First-principles data

compound & space group & functional & result \\
\hline
Ni2SiSe4 & Fd-3m & WC & formation energy per atom -0.26 eV per atom \\
Nb10Cr & C2/m & HSE06 & DOS within ~0.4 eV of EF 0.958 states/eV per atom \\